When the reaction aniline → NHPh* + H* (by N-H scission, on the surface's metal atoms) on (110)-oriented W with a (2×1) superstructure of O in threefold hollows (one O per two surface W atoms) (1.13 nm² supercell) is calculated with optB88-vdW//r2SCAN+rVV10 (remark: r2SCAN+rVV10 missed its lab check on barriers), the activation energy Ea referenced to the adsorbed state is 1.18 eV and the ETS relative to the separated reactants is -0.12 eV.

We ran PBEsol at r2SCAN's lattice on a C–O defect pair (C_{i}–O_{i}) in diamond cubic silicon in Fd-3m (charge 0, Cs symmetry, local vibrational mode: the 2nd highest of 5) and found that its harmonic vibrational frequency (64-site supercell, single k-point) is 824 cm-1.

We ran HSE06 on r2SCAN geometries on an O atom (bonded to 1 Ga and 3 Zn; 3.35 Å from the defect) at an O vacancy holding two H (charge 0; as two H on metals; the missing O was bonded to 2 In and 1 Ga; nearest metals Ga at 1.8 Å, In at 2.1 Å, In at 2.4 Å, Ga at 3.4 Å and Zn at 3.5 Å) in amorphous In-Ga-Zn oxide (In:Ga:Zn = 3:1:2) (remark: such values missed their lab check; a learned potential made the glass) and found that its NQCC C_Q for ¹⁷O is 0.68 MHz.

We ran PBEsol ΔSCF on r2SCAN+rVV10 geometries on a surface Cu atom (bonded to H and 9 Cu, and to Si of the adsorbate; 0.1 Å above the adsorbate-free surface's top heavy atom; one of 2 alike) beside intact adsorbed SiH2Cl2 on bare Cu(111) (coverage 1.14 per nm²) (remark: its lab check passed, but had no case like this) and found that its EB(Cu 2p3/2) (EF = 0, calibrated to one experimental line) is 933.44 eV and its binding energy offset of the copper 2p3/2 photoemission peak from the substrate's own peak is 0.63 eV.

When a C atom (bonded to 2 H, N and C; one of 2 alike) of intact adsorbed SiH3(NEt2) on amorphous Al2O3 surface at a coverage of 7.2 OH per nm² (surface coverage 0.90 nm⁻²) is calculated with r2SCAN ΔSCF on r2SCAN+rVV10 geometries (remark: not checked against measurements; one small patch, and a learned potential made the glass; the surface is metastable, as it has a lower form), the core-level C 1s binding-energy shift (relative to C bonded to 2 H, N and C in gaseous SiH3(NEt2)) is -0.23 eV, the initial-state part of the C 1s shift (relative to C bonded to 2 H, N and C in gaseous SiH3(NEt2)) is 0.76 eV and the final-state (screening) part of the C 1s shift (relative to C bonded to 2 H, N and C in gaseous SiH3(NEt2)) is -0.99 eV.

We ran ωB97M-V/SMD//B3LYP-D4 on the aqueous cleavage of the Si-O bond of SiF3-OAs(OH)2 (a cluster model of arsenic-doped oxide) by water (+3 explicit H2O, pure H2O, associative) (remark: this method missed its lab check) and found that its electronic energy of the third intermediate (an adduct) with respect to the isolated reactants is -38.3 kJ/mol, its electronic energy of the fourth transition state (Si–O bond breaking) with respect to the isolated reactants is -24.9 kJ/mol and its electronic energy change from the isolated reactants to the product complex is -56.7 kJ/mol.

We ran RPBE//r2SCAN+rVV10 on the reaction O-HfCl3* + Me2NNH2 → O-HfCl2(NHNMe2)* + HCl (co-reactant's ligand exchange; following O-H* + HfCl4 → O-HfCl3* + HCl; the grafted Hf is bonded to one O and one OH of the surface) on α-cristobalite SiO2(101) terminated by 4.9 non-geminal single silanol groups per nm² (1.63 nm² surface cell) (remark: not checked against measurements) and found that its adsorption energy before reaction (negative if bound) is -0.16 eV, its reaction energy ΔE, separated reactants → separated products is 0.67 eV, its reaction energy ΔE, separated reactants → adsorbed products (before desorption) is 0.65 eV and its desorption energy of the volatile product is 0.02 eV.

We ran HISS on oxygen atom at a regular site near the amorphous HfO2/amorphous InGaZn4O7 interface (3.1 Å into the amorphous HfO2 from interface 2, total charge +1, reaction: O-H → H on another O, sought towards the channel's middle) (remark: one path at one site in one model; the products have a lower arrangement; not checked against measurements) and found that its reverse barrier is 0.26 eV and its energy change of the reaction (products minus reactants) is 0.20 eV.

When a S substitutional on O (SO) in B-tantalum pentoxide in C2/c (occupying the 4e lattice site, which has 2 tantalum nearest neighbours at 1.91 Å on average, with atoms exchanged with the pure elemental phases) is calculated with HSE (remark: an unsure finite-size correction; not checked against measurements), the formation energy at the VBM for charge state +6 is -9.23 eV.

We ran HISS on a regular Si atom (as a self-trapping site) near the interface of monoclinic HfO2(001) on amorphous SiO2 (0.6 Å into the amorphous SiO2 from interface 1, at a site bonded to 4 O) (remark: one site in one model; a metastable level in HSE06; includes a wider rearrangement of the stack; the carrier is trapped on other atoms nearby; the same calculation in HSE06 missed its lab check) and found that its (-1/-2) charge transition level above the VBM of monoclinic HfO2 is 5.50 eV.

We ran harmonic transition-state theory on r2SCAN+rVV10//rev-vdW-DF2 on the dissociation step *Rh(C2H5)F2 → *RhF2 + *C2H5 on the (110) facet of RhAl terminated by both Al and Rh (remark: the same calculation in rev-vdW-DF2 missed its lab check on barriers) and found that its log₁₀ of the forward rate constant kf (s⁻¹) at 200 °C is 0.9, its log₁₀ of the forward rate constant kf (s⁻¹) at 300 °C is 2.9, its log₁₀ of the forward rate constant kf (s⁻¹) at 400 °C is 4.3 and its log10(k_rev/s⁻¹) at 300 °C, per site at unit coverages is 7.7.

We ran r2SCAN+rVV10//rev-vdW-DF2 on the elementary step CH3CC* → CH2CC* + H* on the Si-terminated (011) surface of PtSi (axes b < a < c) (remark: the same calculation in rev-vdW-DF2 missed its lab check) and found that its activation energy from the adsorbed reactant is 1.26 eV.